First-principles data

## SnTiO4 (I-4m2), (100) surface, 3.8 Å thick film
DFT (LDA) results
surface energy γ: 0.85 J/m²

## Sn2CuZr (P4/nmm), (100) surface, 8.3 Å thick film
DFT (PBEsol) results
DOS within ~0.2 eV of EF: 0.745 states/eV per atom

## Janus SnSSe (P3m1), sheet, 4 layers
PET-MAD-S 1.6+D3(BJ) (machine-learned potential) results
cleaving energy: 0.32 J/m²

## ordered AgBr0.5Cl0.5 (P4/mmm)
DFT (PBE) results
ε∞ (isotropic average): 5.439
static refractive index n(0) averaged over directions: 2.332

## TiPBr, point defect V_Br^0 in a sheet, periodic cell with 36 atoms
DFT (r2SCAN) results
remark: doubtful
electron work function: 4.28 eV

## Al4Ga3As7 (Cm)
HSE06@PBE results
calculated max. energy gap near EF: 1.500 eV
calculated energy gap between occupied and unoccupied states: 1.500 eV

## TlY3P4 (Pm-3m)
revTPSS results
DOS within ~0.4 eV of EF: 0.265 states/eV per atom

## RuRhAl2 (P4/mmm), (110) surface, 4.2 Å film
PW91 results
remark: doubtful: it includes the strain energy of another functional's geometry
surface energy γ: 2.20 J/m²

## ordered Al0.75In0.25P0.5Sb0.5 (Fmm2)
DFT (PBEsol) results
E_f: -0.23 eV atom⁻¹

## GeTe, point defect Ga_Ge in a sheet, 12.5% Ga-doped
DFT (PBE) results
remark: doubtful
electron work function: 4.10 eV

## Cu6PtCo (P4/mmm), point defect Cu_Pt^0, 32-atom supercell, referenced to the pure elements
DFT (PBE) results
defect formation energy: 0.48 eV

## ordered InTe0.25Se0.5S0.25 (P3m1), point defect Te_Se^0 (site 1 of 2), 32-atom supercell, referenced to the pure elements
PBE+D3(BJ) results
defect formation energy: 0.48 eV

## WSiC2 (P63mc)
DFT (r2SCAN) results
unit-cell edge length a: 3.099 Å
c lattice constant: 11.22 Å

## WMoSe3Te (Pmn21), sheet, 1 layer
rev-vdW-DF2 results
remark: doubtful
EA: 4.16 eV

## ordered Ta0.5Nb0.5P (P-6m2), (11-20) surface, 6.6 Å thick film
DFT (PBE) results
electron work function: 3.83 eV

## PdFe7 (Im-3m)
PET-OMat-S (machine-learned potential) results
atomic volume: 12.3 Å3/atom